[TM] HgZn₄Te₅ (mercury zinc telluride) (I4̄m2, No. 119): hole effective mass (harmonic mean over directions) = 0.191 m₀